- Se8Sn3Ti [R-3m, rhombohedral], lattice fixed to that of TiSn3S8: WC electronic density of states near the Fermi level (within about 0.4 eV) 0.371 states/eV per atom